Calculated properties

Zn3Ta2O8 [C2/c] was studied in r2SCAN+rVV10 (remark: doubtful: it includes the strain energy of another functional's geometry), where its heat of formation equals -2.47 eV/atom.
Substitutional barium on the lanthanum site (Ba_La) (site 4 of 4) in La₄Au₃Ag [#6] (sublattice concentration 1/16) was studied in r²SCAN, where its substitution energy equals 0.51 eV.
BaSrIrBiO₆ [#1] was studied in r²SCAN, where its isotropic Poisson ratio (VRH) equals 0.389, its longitudinal sound velocity vl (polycrystalline) equals 4.686 km s⁻¹, its speed of sound (shear waves, polycrystal) equals 1.996 km s⁻¹ and its Debye temperature from elastic constants equals 273.4 K.
MgCd5S2Se4 [R3] was studied in HSE06, where its calculated largest Eg near the Fermi energy equals 2.043 eV and its calculated energy gap between occupied and unoccupied states equals 2.043 eV.
Within HISS, a (112̄0) slab of ordered Mg₀.₂₅Cd₀.₅Zn₀.₂₅Se [#156] (film 10.5 angstroms in thickness) is found to have a calculated Eg^dir of 3.014 eV.
A (112̄0) slab of La₂SbSe [#166] (film 11.1 angstroms in thickness) was studied in LDA, where its electronic DOS in a window of about ±0.2 eV centered on the Fermi energy equals 0.558 states/eV per atom.
A (100) slab of TaAsTe [#71] (film 7.1 angstroms in thickness) was studied in MGGAC, where its electronic DOS in a window of about ±0.2 eV centered on the Fermi energy equals 0.604 states/eV per atom.
CsRu₂AsP [#63] was studied in LAK (remark: doubtful: it includes the strain energy of another functional's geometry), where its heat of formation equals -0.68 eV/atom.
A neutral krypton interstitial defect (Krᵢ) in NaGeP [#156] (72-atom supercell, referenced to the pure elements) was studied in BEEF-vdW (remark: doubtful: it includes the strain energy of another functional's geometry), where its ΔEf equals 3.00 eV.
A neutral Al vacancy in Al2AsBi [I-42d] (32-atom cell) was studied in r²SCAN, where its avg. 1NN radial relaxation around the defect (+ outward, − inward) equals -0.180 Å and its largest host-atom relaxation distance equals 0.384 Å.
A (100) slab of LaAu₂Ag₂ [#139] (film 6.0 angstroms in thickness) was studied in r²SCAN, where its calculated bandgap energy equals 0.00 eV.
Within GGA-PBEsol, a (111) slab of TiRh₃ [#221] (film 6.6 angstroms in thickness) is found to have an electronic DOS in a window of about ±0.2 eV centered on the Fermi energy of 1.250 states/eV per atom.